Simulation summary

According to r2SCAN meta-GGA, CaFeCoC2 (space group I-4m2) has an a-axis length of 3.398 Å and a c of 9.961 Å.
According to vdW-DF-C09, B19 IrW has a near-Fermi-level density of states (DOS, window half-width ≈ 0.2 eV) of 0.615 states/eV per atom and a Fermi velocity averaged over the Fermi surface of 5.871 10⁵ m/s.
According to r2SCAN meta-GGA, the (100) surface of Sc4GeO8 (space group C2/m) (10.1 Å film) has an ionization potential of 8.58 eV.
According to r2SCAN+SOC, ZrGd2O5 (001) (space group Cmcm) (5.4 Å thin film) has a theoretical band-gap energy of 2.79 eV.